formula, symmetry, case, method, remark, surface energy per unit area [J/m2]
CaCu2S2, P-3m1, "(11-20) surface, 15.4 Å film", DFT-LDA, doubtful: it includes the strain energy of another functional's geometry, 0.76
RuSbAs, "P2₁/c, #14", "(010) facet, 12.8 Å thick", DFT-LDA, doubtful: it includes the strain energy of another functional's geometry, 1.56